Calculated properties

Compound  System  Theory  Remark  Result
MeSH adsorbed on bare W(110)  coverage 0.88 per nm², intact  r2SCAN+rVV10  this method missed its lab check; at best metastable, as a reacted form is lower in r2SCAN+rVV10  adsorption energy (negative if bound) -1.89 eV
the Si vacancy on Si/Ti-terminated FeB-type TiSi(010)  ideal cut  RPBE  not checked against measurements; uses lower magnetic states in which it wasn't relaxed; this ideal face wouldn't be stable in equilibrium  effective formation energy (against the bulk, stoichiometric crystal at 300 °C) 1.30 eV
H–Si(100)(2×1) with one Si–H bond per dimer atom  C atom (in C2H5O; bonded to 2 H, O and C) of reacted MeCHO (turned into C2H5O (with H from the slab, on Si)), coverage 0.85 per nm²  r2SCAN+rVV10  other products may be lower  bond length C-H 1.10 Å; bond length C-O 1.43 Å; bond length C-C 1.51 Å; height above the adsorbate-free surface's top heavy atom 1.9 Å
single copper adatom on a bare TiN(100) surface  -  transition-state theory on RPBE with r2SCAN+rVV10's prefactor  the same calculation in r2SCAN+rVV10 missed its lab check on barriers; the program warned about an electronic state; only a scale, as the barrier is under 3 kT  rate per path of hopping in the easiest direction (25 °C) 4e+11 s⁻¹; rate per path of hopping in the easiest direction (100 °C) 5.4e+11 s⁻¹; rate per path of hopping in the easiest direction (250 °C) 7.6e+11 s⁻¹; rate per path of hopping in the easiest direction (400 °C) 9.2e+11 s⁻¹
adsorbate-free (111) surface of CoSi2 with Si/Co/Si as its top three atomic layers  Hf atom (bonded to 4 N, and to 3 Co of the surface) of intact adsorbed Hf(NMe2)4, coverage 0.91 per nm²  PBEsol ΔSCF on r2SCAN+rVV10 geometries  its lab check passed, but had no case like this; its calibration, in a metal, may not carry over; less sure for a transition metal in a compound  core-level Hf 4f7/2 binding energy (from the Fermi level, calibrated to one measured line) 15.59 eV
amorphous SiBCN containing 8 atomic percent hydrogen (modeled as Si28B24N54C8H10)  reaction Si-N + HF → Si-F + H-N of one molecule with one Si-N bond, at one 1.8 Å bond picked for a low transition state, with the attacked Si bonded to 3 N and 1 C, and the leaving N to 3 Si at angles of 100° and 107° to the bond  rev-vdW-DF2 on r2SCAN+rVV10 geometries  not checked against measurements; the glass is a bond-switching model; this glass's gap and easiest reactions may be those of defects  energy of the molecule beside the bond before it reacts (relative to the free gas and the empty glass) -0.84 eV
reaction Cu(CH3)* → Cu* + CH3* on Al-terminated θ-CuAl2(001)  -  optB88-vdW//rev-vdW-DF2  this method puts whole depositions too far uphill; the surface itself rearranges  reaction energy (each species adsorbed separately) -0.22 eV
the aqueous reaction H2O2 + Si2H6 → SiH3(OOH) + SiH4  undissociated molecules at 1 mol/L in pure water, no explicit solvent  ωB97M-V/C-PCM//B3LYP-D4  checked against only a few measurements  Gibbs energy of reaction at 25 °C -69.6 kJ/mol